DFT results

crystal; space group; case; method; remark; result
pristine Mo(110); -; "tetrakis(dimethylamido)hafnium adsorbed on a full inhibitor layer of butylphosphonic acid (bound by BuPO3H2 → PC4H10O3* + ½ H2; 5.9 per nm²), supercell area 1.54 nm², p_gas = 10 Pa"; transition-state theory on optB88-vdW//r²SCAN+rVV10; "not checked against measurements; with estimated vibrations"; log10(θ) at adsorption-desorption equilibrium for the intact molecule, 250 °C, reactions ignored -9.0
dissociative electron attachment to gas-phase CF3CH=CHCF3 forming CF3CHCHCF2⁻ + F; -; parent molecule: (E)-1,1,1,4,4,4-hexafluoro-2-butene; B2GP-PLYP-D3(BJ)//ωB97X-D3(BJ); not checked against measurements; thermodynamic threshold energy at 0 K 3.21 eV
bare (110) face of InP; -; "surface P atom (bonded to 3 In, and to Hf of the adsorbate; 0.3 Å below the adsorbate-free surface's top heavy atom) beside the adsorbed product of the step HfCl4 → HfCl3* + Cl*, areal coverage of 0.68 per square nanometer"; r²SCAN+rVV10; the product may have lower forms; "shortest P–In bond 2.57 Å; longest P–In bond 2.68 Å; P–Hf bond length to the adsorbate 2.48 Å"
the reaction CH2N* → HCN* + H* on Si-terminated tetragonal WSi2(112); -; -; optB88-vdW//rev-vdW-DF2; "the same calculation in rev-vdW-DF2 missed its lab check; the barrier may be too low, as DFT didn't follow the whole path"; activation barrier relative to the adsorbed reactant 1.37 eV
(2×2)-O_hcp/Ru(0001) at θ_O = 0.25; -; Cl atom (bonded to Ti, and to 3 Ru of the surface) of intact adsorbed TiCl4, areal coverage of 0.99 per square nanometer; r²SCAN on r²SCAN+rVV10 geometries; "partly dissociated, with a bond stretched by over 18%; at best metastable, as a reacted form is lower; a bond of the surface opens"; "ground-state Bader charge of Cl -0.51 e; Bader charge of Cl with the core hole (hole charge included) -0.04 e; increase in the adsorbate's Bader electron population with the core hole (an overestimate of the charge transfer) 0.64"
wurtzite BeO; #186; vacancy on the Be sublattice, q = -2, defect density 1×10²⁰ cm⁻³, without phonon-carrier scattering, orientational average; PBEsol (partly with r²SCAN force constants) + T-matrix and Boltzmann transport; "the same calculation in r2SCAN missed its lab check on dopants that give free carriers; the defect's scattering is probably a little low; a lower structure may have been missed; this charge state may not be the stable one"; "κph at 300 K for a 20 nm phonon-boundary scattering length 42.6 W/m-K; κph at 300 K for a 100 nm phonon-boundary scattering length 90.0 W/m-K; κph at 300 K for a 1000 nm phonon-boundary scattering length 146 W/m-K"
the reaction Ru(Me-amd)2(CO)2(g) + 2 [Al(CH3)2Cl]2(g) → RuAl2(s) + 2 Al(CH3)Cl2(g) + 2 CH3CHNCH3(g) + CH2NH(g) + HCN(g) + 2 CO(g) + 6 CH3(g); -; Me-amd: N,N'-dimethylacetamidinate; optB88-vdW//rev-vdW-DF2; this method missed its lab check, putting depositions too far uphill; "reaction energy (electronic) 16.60 eV; ΔG_rxn (200 °C, each gas at 1 bar) 7.73 eV; ΔG_rxn (300 °C, each gas at 1 bar) 6.11 eV; ΔG_rxn (400 °C, each gas at 1 bar) 4.51 eV"
β-Si3N4(0001) surface with 6.0 NH2/nm² and 6.0 NH/nm²; -; "reaction N-WF5* + NH3 → N-WF4(NH2)* + HF (co-reactant's ligand exchange; following N-H* + WF6 → N-WF5* + HF; the grafted W is bonded to one N of the surface; one surface proton has also moved), in-plane supercell area 1.50 nm²"; r²SCAN+rVV10; not checked against measurements; "adsorption energy of the reactant before it reacts (negative values mean binding) -0.48 eV; reaction energy from separated reactants to separated products 0.70 eV; E_rxn at the most stable site found (separated products vs. separated reactants) 0.64 eV; energy change from separated reactants to products still adsorbed on the surface 0.07 eV; desorption energy of the gaseous product 0.63 eV"
4H-SiC; #186; B–O defect pair (B_{C}–O_{i}), 4H polytype, charge -1, on the C site with 4 Si at 1.89 Å, atom: B with 1 O at 1.43 Å and 3 Si at 1.89 to 1.90 Å, part of the defect; r²SCAN ΔSCF; such values missed their lab check, which had only other elements; "B 1s core-level binding energy shift relative to substitutional B on the Si site in charge state -1 -3.09 eV; initial-state B 1s binding-energy shift with respect to the B_Si defect with charge -1 -3.06 eV; B 1s XPS shift due to final-state effects (referenced to boron substituting for silicon in the -1 charge state) -0.03 eV"
gas-phase ion-pair formation e⁻ + Te(SiMe3)2 → Te(SiMe3)⁻ + SiMe3⁺ + e⁻; -; -; CCSD(T)//ωB97X-D3(BJ); not checked against measurements; thermodynamic threshold energy at 0 K 6.98 eV
V_N near the interface of coherently strained Al0.25Ga0.75N on GaN(0001); -; depth 6.2 Å in GaN, interface 2 = N-polar (000-1) GaN meeting Al0.25Ga0.75N, 4 Ga nearest neighbours; hybrid DFT (HSE06); "one site in one model; a metastable level; this method missed its lab check"; "+3/+2 trap level above the GaN valence band edge 0.52 eV; E_CBM(GaN) − ε(+3/+2) 2.69 eV; +3/+2 trap level above the Al0.25Ga0.75N valence band edge 0.67 eV; E_CBM(Al0.25Ga0.75N) − ε(+3/+2) 3.04 eV; +2/+1 trap level above the GaN valence band edge 0.42 eV; E_CBM(GaN) − ε(+2/+1) 2.79 eV"
one N atom replacing one O atom in a-InGaZnO4 at a reduced density of 5.24 g/cm³; -; averaged over sites; DD-PBE0; "a learned potential made the glass; not checked against measurements, and a related check on crystals missed; a single hole may be bound too weakly"; effective correlation energy U_eff 0.60 eV
reaction MoH(NH2)Cp2* + H* → Mo(NH2)Cp2* + H2* on Mo/N-terminated β-Mo2N(001); -; -; harmonic transition-state theory on optB88-vdW//rev-vdW-DF2; "the same calculation in rev-vdW-DF2 missed its lab check on barriers; further bonds break past the saddle"; "base-10 logarithm of the per-site forward rate constant in s⁻¹ at 200 °C and unit coverages 0.7; base-10 logarithm of the per-site forward rate constant in s⁻¹ at 300 °C and unit coverages 3.0; base-10 logarithm of the per-site forward rate constant in s⁻¹ at 400 °C and unit coverages 4.6; lg(k_rev/s⁻¹) at 300 °C, site-normalised, unit coverages 7.1"
[TiO(NH3)(H2O)4]2+ cation in aqueous media; -; octahedral, S = 0; ωB97M-V/SMD//B3LYP-D4 with no outer waters; -; "Wiberg index of the titanium–ammine bond 0.42; Wiberg index of the titanium–oxo bond 2.10; smallest Wiberg bond order among the Ti–OH2 bonds 0.18; highest WBI among the Ti–H2O bonds 0.41"
shorted capacitor of wurtzite Al0.67Sc0.33N (0001) on Ti-ended TiN(111) and under Ru(0001); -; 8 cation planes thick, ordered alloy with zigzag chains of the rarer cation, rock-salt TiN and hcp Ru strained to fit the film, abrupt single-domain model; PBEsol on r²SCAN+rVV10 geometries; "not checked against measurements; the bottom electrode is strained by up to 5.6%"; "difference in electron barrier height averaged over both contacts (upward minus downward polarisation) -0.43 eV; areal energy difference ΔE/A (polarised up minus polarised down) -1.45 J/m^2"
amorphous indium gallium zinc oxide with an atomic ratio of In:Ga:Zn = 4:2:3; -; O atom (bonded to 1 In, 1 Ga and 1 Zn at 1.86 to 2.16 Å), defect-free, melt-quenched sample 3; DFT (r2SCAN); "such values missed their lab check; a learned potential made the glass"; "¹⁷O quadrupole coupling constant (C_Q) 4.68 MHz; η (EFG) 0.16"
amorphous indium gallium zinc oxide with an atomic ratio of In:Ga:Zn = 3:1:2; -; O atom (neighbours In at 2.04 Å (which has 5 O), In at 2.07 Å (5 O), In at 2.08 Å (5 O)), sample 3, generated by quenching, no defect introduced, smeared by 1 eV, energy axis anchored to the peak position measured for ZnO; r²SCAN with half a core hole; "not checked against measurements; a learned potential made the glass"; "O K-edge XAS peak cross-section (1st of 3 peaks) 1.02 Mb; cross section at the 2nd of 3 maxima in the O K-edge NEXAFS 0.84 Mb; O K-edge absorption cross section at the 3rd of 3 peaks 0.48 Mb"
amorphous GaZnO_x (Ga/Zn = 5/1); -; O atom (bonded to 3 Ga at 1.86 to 1.90 Å) (the highest in coupling of 3 such), defect-free, melt-quenched sample 2; DFT (r2SCAN); "such values missed their lab check; a learned potential made the glass"; "¹⁷O quadrupole coupling constant (C_Q) 5.50 MHz; η (EFG) 0.26"
the gas-phase dissociation GeCl(OEt)⁻ → GeCl⁻ + OEt; -; -; ωB97M-V//ωB97X-D3(BJ); "not checked against measurements; a structure keeps a stray imaginary mode"; D(0 K) 3.41 eV
a free-standing (100) film of 2 cation layers cut from polar orthorhombic (Pca21) ZrO2; -; polar axis c, bare; one-shot HSE06 on r²SCAN+rVV10 orbitals and geometries; not checked against measurements; polymorph energy of the bulk from which the slab was cut, measured from the monoclinic (P21/c) bulk 62.4 meV per cation
amorphous SiOCN with 11% H (modelled as Si40O40N18C10H14); -; reaction Si-O + NH3 → Si-NH2 + H-O of one molecule with one Si-O bond, at one 1.64 Å bond picked as typical, with the attacked Si bonded to 4 O, and the leaving O to 2 Si at an angle of 114° to the bond; transition-state theory on r²SCAN+rVV10; "not checked against measurements; the glass is a bond-switching model; may be several orders of magnitude too high; the search may have missed a lower form; no tunnelling or back reaction"; "common logarithm of the rate constant in s⁻¹ at T = 25 °C, given a molecule neighboring the bond -22.3; decadic logarithm of the rate in s⁻¹, normalised per bond, with the dissolved molecules in equilibrium with 1 bar of gas at 25 °C -26.6"
amorphous indium gallium zinc oxide with an atomic ratio of In:Ga:Zn = 1:4:1; -; "Ga atom (neighbours O at 1.83, 1.88, 1.89 and 1.96 Å; nearest metal Ga at 2.94 Å; 1.82 Å from the defect) at an O vacancy (charge +1; the missing O was bonded to 1 In and 2 Ga; nearest metals Ga at 1.8 Å, Ga at 1.9 Å, In at 2.2 Å, Ga at 3.0 Å and Ga at 3.2 Å)"; HSE06 on r²SCAN geometries; "not checked against measurements; a learned potential made the glass; this method's Ga and In couplings were 30 to 70% too small in two measured radicals; the isotropic part lacks core polarization; this form is never the stable one in HSE06"; "a_iso for ⁶⁹Ga 316 MHz; smallest-magnitude principal value of the ⁶⁹Ga hyperfine tensor 296 MHz; ⁶⁹Ga hyperfine principal value (intermediate in magnitude) 298 MHz; ⁶⁹Ga hyperfine tensor eigenvalue of greatest magnitude 354 MHz"
bare Cu(111) versus amorphous SiO2 with 4.1 OH per nm²; -; "initial uptake of trichloro(cyclopentadienyl)hafnium after the inhibitor aniline (100 Pa; a layer with a one-molecule gap in each cell wherever it stays), precursor at 10 Pa"; transition-state theory on r²SCAN+rVV10 (no better than guessing on published processes); "this method missed its lab check on sticking probabilities; first steps on ideal surfaces, not a film's selectivity; one patch of a glass that a learned potential made; the limits are for a further step that takes 1 s or no time; the slab has a lower form; this approach missed its lab check on selectivity; uptake on Cu(111) may be too low; uptake on SiO2 may be too low"; "lower bound on the orders of magnitude by which uptake is faster on Cu(111) than on SiO2 at 350 °C -4.8; upper bound on log10 of the uptake-rate ratio, Cu(111) to SiO2, at 350 °C 2.8"
hydroxylated α-cristobalite SiO2(101) (single silanols, 4.9 OH/nm²); -; band of the O-H stretch of hydrogen-bonded OH bonded to Si (one mode per cell) at the reacting site after the step O-HfCl3* + N2H4 → O-HfCl2(NHNH2)* + HCl (earlier: HfCl4 binds at O-H and loses Cl as HCl), 1.6 nm² per periodic cell; DFT-PBEsol; "not checked against measurements; the product may have lower forms"; IR intensity per cell from the dynamic dipole normal to the surface 290 km/mol
Br-covered Cu(111) (1.1 Br atoms per nm² on the terrace); -; etch step *CuBr + *Br → CuBr2(g) (the Cu is an adatom, and takes Br from the terrace), 0.88 nm² slab cell; r²SCAN+rVV10; "not checked against measurements; a higher saddle may lie on the way; the open-shell product is less sure"; overall barrier including desorption (largest rise from any state to a later one) 3.51 eV
non-defect O atom near the interface of a-InGaZn4O7 with an a-Al2O3 overlayer; -; 1.3 Å into the amorphous Al2O3 from interface 2, total charge +1, reaction: O-H → H on another O, sought towards the channel's middle; DFT (r2SCAN); "one path at one site in one model; the reactants have a lower arrangement; the products have a lower arrangement; not checked against measurements"; reaction energy, ΔE -0.07 eV
one Ir atom on free-standing monolayer GaS with one S vacancy in the upper face; -; where it lands from below; r²SCAN+rVV10; this method missed its lab check; vertical displacement from the sheet midplane, upward positive -3.76 Å
amorphous Ta2O5 with 4.7 OH/nm²; -; "reaction O-[C3H9Si]* + Hf(NMe2)4 → O-Hf(NMe2)3* + [C3H9Si]NMe2 (Hf(NMe2)4 = tetrakis(dimethylamido)hafnium) at a full inhibitor layer of (dimethylamino)trimethylsilane (bound by SiMe3(NMe2) + H* → SiC3H9* + C2H7N; 3.9 per nm²), less one molecule per cell,, in-plane cell area 1.27 nm²"; HSE06-D3(BJ)//r²SCAN+rVV10; "not checked against measurements; one patch of a glass that a learned potential made; the slab has a lower form"; "reaction energy from the separated reactants to the adsorbed products 0.11 eV; reaction energy from the separated reactants to the separated products -0.46 eV"
a-Ga2O3; -; "Ga atom (bonded to 6 O; 3.57 Å from the defect) at interstitial H (charge -1; as a hydroxyl; nearest metals Ga at 2.5 Å, Ga at 2.5 Å, Ga at 2.6 Å, Ga at 2.7 Å and Ga at 2.7 Å)"; HSE06 on r²SCAN geometries; "such values missed their lab check; a learned potential made the glass; metals trap two of the electrons, and in HSE06 such forms are almost never as stable as charge +1; includes a lasting rearrangement of the glass"; ⁷¹Ga QCC (C_Q) -7.5 MHz
rutile TiO2 with 2 Al for Ti and 1 O vacancy in 16 formula units; -; lowest arrangement found, (100) film at +1% biaxial strain, space group P1, the ideal rutile cell's axes, single domain at 0 K and fixed strain; r²SCAN+rVV10 with PBEsol's Born charges and ε∞; "this method missed its lab check; the rutile cell can't hold a distortion that may lower it; the cell is polar, so this may be a frozen ferroelectric's response; undoped rutile TiO2 comes out much too soft"; "⟨εs⟩ 186; out-of-plane ε(0) 97.1; εa(0) 97.7; static dielectric constant along b 110; static k value in the c direction 349"
gas-phase reaction Ta(NMe2) → Ta + NMe2; -; -; a collision-limit estimate on ωB97M(2)//PBE0-D3(BJ); "not checked against measurements; spin-orbit coupling is treated only roughly"; "log10 of an upper bound on the high-pressure rate constant in s⁻¹ at 200 °C -18.0; log10 of an upper bound on the high-pressure rate constant in s⁻¹ at 300 °C -12.1; log10 of an upper bound on the high-pressure rate constant in s⁻¹ at 400 °C -7.9"
cyclo[CH(SiI)CHCHCHCH](ads) → Cp(ads) + SiI(ads) on the Si-terminated (111) surface of C54-TiSi2; -; -; optB88-vdW//rev-vdW-DF2; the same calculation in rev-vdW-DF2 missed its lab check; activation barrier relative to the adsorbed reactant 0.64 eV